Calculated properties

Q: What does r²SCAN give for SrYbAg2Sb2 (P3m1) (no spin)?
A: The shear modulus is 28 GPa and the Young's modulus is 70 GPa.

Task: estimate the r²SCAN result for Pd2AuBi (Fm-3m).
Answer: shear modulus 22 GPa and Young's modulus 62 GPa

Q: What does GGA-PBE give for VFeSb (F-43m)?
A: The shear modulus is 60 GPa and the Young's modulus is 160 GPa.

Q: What does r²SCAN give for LaAg2In (Fm-3m)?
A: The shear modulus is 20 GPa and the Young's modulus is 55 GPa.

Q: What does GGA-PBE give for GdB4 (P4/mbm)?
A: The shear modulus is 146 GPa and the Young's modulus is 343 GPa.
Experiment gives it a Young's modulus of 380 GPa.

Q: What does r²SCAN give for GdIr2Si2 (P4/nmm)?
A: The shear modulus is 73 GPa and the Young's modulus is 195 GPa.

Task: estimate the r²SCAN result for Cs6AuBiF (F-43m).
Answer: shear modulus 5 GPa and Young's modulus 12 GPa

Q: What does r²SCAN give for ScCoSi (P4/nmm)?
A: The shear modulus is 82 GPa and the Young's modulus is 202 GPa.

Task: estimate the r²SCAN result for CsCl-type YIn.
Answer: shear modulus 23 GPa and Young's modulus 61 GPa

Task: estimate the r2SCAN+rVV10 result for LiO2 (R-3m).
Answer: shear modulus 29 GPa and Young's modulus 75 GPa

Q: What does r2SCAN+rVV10 give for TlY2O3Cl3 (P-3m1)?
A: The shear modulus is 19 GPa and the Young's modulus is 50 GPa.

Task: estimate the r2SCAN+rVV10 result for Rb3IrBr6 (P2_1/c).
Answer: shear modulus 6 GPa and Young's modulus 16 GPa